- CoO6SbSr2 (space group I4/m): PBEsol (remark: not the ground state) net spin moment 0.3 μB per atom
- NdPt2SiGe (space group I4mm), +1.2% shear strain between [001] and [100]: PBEsol net spin moment 0.7 μB per atom
- FeIn2 (space group Fddd), at the lattice parameters of OsIn2: PBEsol net spin moment 0.6 μB per atom
- Al3Fe4Mn (space group P4/mmm), uniaxially strained by -2% along [001]: r2SCAN (remark: doubtful: it relaxed to a cell whose proportions differ from the given one's by over 8%) net spin moment 1.5 μB per atom
- BrCl5Cs2Ru (space group I4mm): MS-PBEl net spin moment 0.2 μB per atom
- CoAlNO (space group Pmc21): HSE06 (remark: not the ground state) net spin moment 0.8 μB per atom
- Cu2Gd (space group Imma): vdW-DF2 net spin moment 2.4 μB per atom
- MnMo3Se8 (space group R-3m): r2SCAN+rVV10 net spin moment 0.4 μB per atom